Calculated properties

Calculations on C5H13NO [P21/c, monoclinic] with r2SCAN+rVV10 yield an average Bader charge of C of 0.08 e, an average Bader charge of H of 0.16 e, an average Bader charge of O of -1.29 e and an average Bader charge of N of -1.16 e.